{"compound": "V₂MnBaO₈", "space_group": "C2/m", "method": "r2SCAN+SOC", "MAE per unit volume [MJ/m³]": 0.015, "E_MAE [meV per magnetic atom]": 0.016}
{"compound": "α-HgS", "system": "mercury vacancy (V_Hg) diffusion, ion charge: 2, path: the easiest", "method": "HSE06 on a learned potential's paths", "migration barrier E_m [eV]": 0.60}
{"compound": "AuPaP₂O₈", "space_group": "C2/m", "method": "DFT-r2SCAN", "V_zz(Au) [×10²¹ V/m²]": -33.2, "EFG asymmetry (Au)": 0.30, "Au quadrupolar coupling constant C_Q (absolute value) [MHz]": 440, "position of the highest-frequency peak in the gold NQR spectrum [MHz]": 223}
{"compound": "RuInO₄", "space_group": "P2₁/c", "method": "r2SCAN+SOC", "μ_orb of Ru (spins ∥ b) [Bohr magnetons]": -0.015, "Ru orbital magnetic moment (spin quantization axis along [1 0 −0.79]) [Bohr magnetons]": -0.012}
{"compound": "PtY₂La", "space_group": "Pnma", "method": "DFT-r2SCAN", "V_zz(Pt) [×10²¹ V/m²]": 37.2, "EFG asymmetry (Pt)": 0.54}
{"compound": "V2Fe3Ge2", "space_group": "R3m", "method": "DFT-r2SCAN", "hole effective mass including the polaron correction [m0]": 1.7}
{"compound": "NpNi₂Na₂S₄", "space_group": "C2/m", "method": "r2SCAN shifted to the HSE06 gap", "direct absorption coefficient at 589 nm [per μm]": 13}
{"compound": "MgSr₂SbAs", "space_group": "Cmc2₁", "method": "HSE06+SOC", "S_a (undoped, 600 K) [μV K⁻¹]": -418, "undoped thermopower at 600 K with ∇T along b [μV K⁻¹]": -123, "undoped thermopower at 900 K with ∇T along b [μV K⁻¹]": 4, "thermopower S (undoped, c direction, 600 K) [μV K⁻¹]": -495}
{"compound": "Ir₂Ba₃O₇", "space_group": "I4/mmm", "system": "Mössbauer hyperfine parameters of 193Ir", "method": "DFT-r2SCAN", "quadrupolar splitting for Ir [mm/s]": -1.20, "V_zz(Ir) [×10²¹ V/m²]": -7.78, "EFG asymmetry (Ir)": 0.00}
{"compound": "AuPtNb", "space_group": "Cmcm", "method": "DFT-r2SCAN", "V_zz(Au) [×10²¹ V/m²]": 5.46, "EFG asymmetry (Au)": 0.63, "Au quadrupolar coupling constant C_Q (absolute value) [MHz]": 72.3, "position of the highest-frequency peak in the gold NQR spectrum [MHz]": 38.5}
{"compound": "K2AuPuO6", "space_group": "I4/mmm", "method": "r2SCAN+U", "Au quadrupolar coupling constant C_Q (absolute value) [MHz]": 37.9, "position of the highest-frequency peak in the gold NQR spectrum [MHz]": 19.0}
{"compound": "InAg₅Ba₁₂", "space_group": "Immm", "method": "DFT-r2SCAN", "V_zz(In) [×10²¹ V/m²]": 6.43, "EFG asymmetry (In)": 0.34, "In quadrupolar coupling constant C_Q (absolute value) [MHz]": 120, "position of the highest-frequency peak in the indium NQR spectrum [MHz]": 19.8}